DFT results

HSE06 run on wurtzite GaN (P63mc), Cd on Ga's site, charge 0, spin 1/2, about Cs symmetry, nucleus: Ga with 4 N at 1.93 to 1.94 Å, 1.94 Å from the atom with the most spin, mean of 2 alike finished: C_Q(⁶⁹Ga) = 11.9 MHz, nuclear quadrupole coupling asymmetry η = 0.27, spin-up minus spin-down electron count in the atom's Voronoi cell = -0.006 electrons, atomic s spin population ρ_s (PAW sphere) = -0.005 electrons, site-projected net spin of p character (PAW sphere) = -0.009 electrons, atomic d spin population ρ_d (PAW sphere) = 0.009 electrons